## CuPtBa₂ (R3m)
PET-OMAD-S (machine-learned potential) results
formation energy from the elements: -0.4 eV per atom

## Ti₅ZrHfSc (Amm2)
PBEsol results
formation energy from the elements: 0.0 eV per atom

## AuPt₅ (P4/mmm)
PBEsol results
formation energy from the elements: 0.0 eV per atom

## HfMoS3Te (P3m1)
PET-OMat-S (machine-learned potential) results
remark: doubtful: it includes the strain energy of another functional's geometry
formation energy from the elements: -0.8 eV per atom

## W₂TiTa (P4₂/mmc)
TPSS results
remark: doubtful: it includes the strain energy of another functional's geometry
formation energy from the elements: 0.0 eV per atom

## Sr₃B₂O₆ (R-3c)
MACE-MPA-0 (machine-learned potential) results
formation energy from the elements: -3.0 eV per atom

## AgHgCdSiS4 (I-4)
AM05 results
remark: doubtful: it includes the strain energy of another functional's geometry
formation energy from the elements: -0.3 eV per atom

## Cd₄NiLa₂Ge₂ (I4/mmm)
MACE-MPA-0 (machine-learned potential) results
formation energy from the elements: -0.4 eV per atom